DFT results

r²SCAN gives interstitial H near the interface of HfO2 on In-terminated InP(001) (0.1 Å into the amorphous HfO2 from interface 2, the lower cation-terminated (001) face of InP against HfO2, bonded to 1 O at charge +1, bonded to 1 O at charge -1) (remark: one site in one model; a metastable level in HSE06; includes a wider rearrangement of the stack; the H stays a proton, with its electrons on the stack's own atoms; the same calculation in HSE06 missed its lab check) a 0/-1 CTL relative to the InP VBM of 0.84 eV.